[vdW-DF2] In1 Sc1 Zr1 [I4mm, tetragonal], (100) surface, d_slab = 8.2 Å: DOS near EF (about ±0.2 eV) = 1.247 states/eV per atom
[r²SCAN] Ca1 Cu1 Ga1 La1 [F-43m, cubic], (110) surface, d_slab = 12.8 Å: DOS near EF (about ±0.2 eV) = 0.686 states/eV per atom
[GGA-PBEsol] Ag1 B1 Pd1 Pt1 [R3m, rhombohedral], (11-20) surface, d_slab = 7.7 Å: DOS near EF (about ±0.2 eV) = 0.347 states/eV per atom
[HSE] Pd2Ag7 [P-31m], (0001) surface, 6.9 Å film (remark: doubtful): DOS near EF (about ±0.2 eV) = 0.373 states/eV per atom
[MS0] IrPt2 [P-3m1]: DOS near EF (about ±0.2 eV) = 1.451 states/eV per atom, avg. Fermi velocity vF = 4.062 10⁵ m/s
[HSE] Au1 Pd2 Sn4 [R-3m, rhombohedral], (0001) surface, d_slab = 9.2 Å: DOS near EF (about ±0.2 eV) = 0.520 states/eV per atom
[HSE] Ba6 F2 N1 O3 [C2/m, monoclinic], (010) surface, d_slab = 5.9 Å: DOS near EF (about ±0.2 eV) = 0.314 states/eV per atom
[HSE] Ir2 La5 Zn5, slab model of the (100) surface, ≈12-Å-thick layer with the outermost La substituted by Sc, indices in the ordered crystal's lattice basis: DOS near EF (about ±0.2 eV) = 0.671 states/eV per atom
[r²SCAN] Co2 Ni1 Pt6 [Fmmm, orthorhombic], (010) surface, d_slab = 5.6 Å: DOS near EF (about ±0.2 eV) = 0.792 states/eV per atom, spin polarization P close to the Fermi level = -49.59 %, highest spin moment of any atom = 2.265 μ_B
[LDA (VWN)] ZrTiS2Se2 [P2/m]: DOS near EF (about ±0.2 eV) = 0.147 states/eV per atom
[LDA] Zr3C [R-3m], (11-20) surface, 9.7 Å film: DOS near EF (about ±0.2 eV) = 1.202 states/eV per atom
[HISS] Ga1 In4 Te5 [Immm, orthorhombic], (100) surface, d_slab = 8.6 Å: DOS near EF (about ±0.2 eV) = 0.272 states/eV per atom
[HSE] TiMo3, (010) film, about 9 Å thick ({110} on the underlying cubic axes), with Al for the outermost Ti: DOS near EF (about ±0.2 eV) = 0.454 states/eV per atom
[optB88-vdW] SrAu2Ag2 [I4/mmm], (100) surface, 8.3 Å film (remark: doubtful): DOS near EF (about ±0.2 eV) = 0.439 states/eV per atom
[LDA] P1 Sb1 [P-1, triclinic]: DOS near EF (about ±0.2 eV) = 0.189 states/eV per atom, avg. Fermi velocity vF = 9.141 10⁵ m/s
[HSE12] FeAl6Ge2 [P-62m], (10-10) surface, 5.8 Å film: DOS near EF (about ±0.2 eV) = 0.205 states/eV per atom